Calculated properties

## ScAgGe (P-6m2), (11-20) surface, 4.3 Å film
r2SCAN+SOC results
remark: doubtful: it includes the strain energy of another functional's geometry
specific surface energy: 1.17 J m⁻²

## MgAuIn (F-43m), (110) surface, 4.5 Å film
r2SCAN+SOC results
electron work function: 3.95 eV

## BaPdAgZn (R3m)
HSE06 results
computed band-gap energy: 0.00 eV

## Na3Ba3AsSb2, (10-10) film, about 7 Å thick (on the ordered crystal's own axes)
r²SCAN results
ionization potential: 2.97 eV

## CaIr2Sn2 (No. 129)
GGA-PBEsol results
K_0: 122 GPa

## CaMg4Pd2 (No. 136), substitutional Cd impurity at the Mg site, 1 in 16
GGA-PBEsol results
D(E) averaged from about 0.4 eV below to about 0.4 eV above E_F: 0.425 states/eV per atom

## HfZrSSe3 (No. 156), substitutional I impurity at the S site (next to 3 Zr), 1 in 6
r2SCAN+D3(BJ) results
remark: doubtful: the moment doesn't fit the electron count, so bands are partly filled on this k-mesh
computed largest E_g near the Fermi energy: 0.341 eV
computed E_gap (HOMO-LUMO): 0.000 eV

## Ca2Ir3RhP4 (No. 21)
HSE06 results
D(E) averaged from about 0.4 eV below to about 0.4 eV above E_F: 0.285 states/eV per atom

## A15 Ti3Au, substitutional In impurity at the Ti site, 1 in 24
GGA-PBEsol results
D(E) averaged from about 0.4 eV below to about 0.4 eV above E_F: 1.089 states/eV per atom

## SrZn2As2, (100)-oriented film, about 8 Å thick (on the ordered crystal's own axes), with Sb for the outermost As
r²SCAN results
D(E) averaged from about 0.2 eV below to about 0.2 eV above E_F: 0.308 states/eV per atom

## Ni (Fm-3m), (110) surface, 7.3 Å film
r²SCAN results
D(E) averaged from about 0.2 eV below to about 0.2 eV above E_F: 1.025 states/eV per atom
spin polarisation near the Fermi level: -72.94 %
largest on-site spin moment: 0.857 μ_B

## L10 VRh(110) surface, 21.0 Å film
BEEF-vdW results
D(E) averaged from about 0.2 eV below to about 0.2 eV above E_F: 1.143 states/eV per atom

## ZrTi4Se10 (P-3m1), neutral Se vacancy (site 3 of 5), 45-atom cell
r2SCAN+D3(BJ) results
mean radial shift ⟨Δr⟩ of the defect's first neighbours (negative if inward): 0.326 Å
largest atomic shift in the host crystal: 0.354 Å

## Y5AuTe4(001) surface (No. 87), 12.1 Å film
HSE06 results
electron work function: 3.26 eV

## Ta5As2P3 (No. 187), substitutional Ge impurity at the As site, 1 in 6
r²SCAN results
D(E) averaged from about 0.4 eV below to about 0.4 eV above E_F: 0.278 states/eV per atom

## Cs2NiBi2 (No. 63)
SCAN0 results
computed band-gap energy: 1.68 eV

## SnGe2Si3N8 (No. 6)
optB88-vdW results
computed largest E_g near the Fermi energy: 2.616 eV
computed E_gap (HOMO-LUMO): 2.616 eV

## Ta2WRu9 (No. 123), neutral Ta monovacancy, 48-atom cell
optB86b-vdW results
D(E) averaged from about 0.4 eV below to about 0.4 eV above E_F: 1.117 states/eV per atom

## Sc2N (R-3m)
GGA-PBEsol results
D(E) averaged from about 0.2 eV below to about 0.2 eV above E_F: 0.860 states/eV per atom
G_Hill: 48.76 GPa
VRH-averaged elastic modulus E: 126.4 GPa
elastic stiffness coefficient c11: 244.1 GPa
elastic stiffness coefficient c12: 64.85 GPa
elastic stiffness coefficient c13: 31.93 GPa

## SrCa8Bi6(10-11) surface (No. 148), 14.8 Å film
GGA-PBEsol results
average nearest-neighbour interatomic distance: 3.137 Å
distance between the top and bottom atomic planes of the slab: 14.01 Å
shortest nearest-neighbor distance: 2.992 Å

## V6SnGe (No. 200), substitutional Zn impurity at the Ge site, 1 in 4
r2SCAN+D3(BJ) results
ΔE_sub: 1.91 eV

## V2Mo (No. 227), neutral Mo monovacancy, 24-atom cell, Mo-rich
GGA-PBEsol results
formation energy E_f: 5.35 eV

## Hf3NbAl2C2(11-20) surface (No. 156), 4.8 Å film
HSE06 results
remark: doubtful: it includes the strain energy of another functional's geometry
specific surface energy: 2.54 J m⁻²

## Ag8Cu(001) surface (No. 2), 18.3 Å film
EAM (force field) results
specific surface energy: 1.05 J m⁻²